Q: What does r2SCAN+rVV10 on rev-vdW-DF2 geometries give for an ordered monolayer of the carboxylic acid C9H18O2 (R-COOH → RCOO* + ½ H2, R = octyl) on clean RuAl(110) surface (coverage 5.32 molecules nm⁻², 2 per surface cell) (remark: this kind of calculation missed its lab check; r2SCAN+rVV10's magnetism here may be an artefact; such changes were mostly too negative)?
A: The change in work function on coating is -1.43 eV.

Task: estimate the rev-vdW-DF2 result for an ordered monolayer of the amine C6H7N (R-NH2 → RNH2*, R = phenyl) on bare hexagonal La2O3(0001) (4.99 molecules per nm², 2 per cell) (remark: this kind of calculation missed its lab check; such changes were mostly too negative).
Answer: change in work function on coating (the step in the vacuum level, with no band bending) -0.39 eV

Task: estimate the BEEF-vdW on rev-vdW-DF2 geometries result for an ordered monolayer of the amine C4H11N (R-NH2 → RNH2*, R = butyl) on bare tetragonal SrTiO3(001), SrO-ended (4.95 molecules per nm², 3 per cell) (remark: this kind of calculation missed its lab check; such changes were mostly too negative).
Answer: change in work function on coating (the step in the vacuum level, with no band bending) -0.31 eV

Q: What does rev-vdW-DF2 give for an ordered monolayer of the amine C4H11N (R-NH2 → RNH2*, R = butyl) on pristine Ir(111) (coverage 4.49 molecules nm⁻², 2 per surface cell) (remark: this kind of calculation missed its lab check; such changes were mostly too negative)?
A: The change in work function on coating is -3.37 eV.

Task: estimate the optB88-vdW on rev-vdW-DF2 geometries result for an ordered monolayer of the phosphonic acid C6H2F5O3P (R-PO(OH)2 → RPO3H* + ½ H2, R = pentafluorophenyl) on pristine Al(111) (coverage 2.9 molecules nm⁻², 1 per surface cell) (remark: this kind of calculation missed its lab check; such changes were mostly too negative; noisy by about 0.05 eV; a thicker slab binds a little more weakly).
Answer: change in work function on coating -0.30 eV

Q: What does optB88-vdW on rev-vdW-DF2 geometries give for an ordered monolayer of the amine C18H39N (R-NH2 → RNH2*, R = octadecyl) on bare tetragonal W2N(001), of the β-Mo2N type (5.46 molecules per nm², 1 per cell) (remark: this kind of calculation missed its lab check; such changes were mostly too negative; noisy by about 0.05 eV; its size may be too small, as electrons can leak through the layer)?
A: The change in work function on coating is -2.54 eV.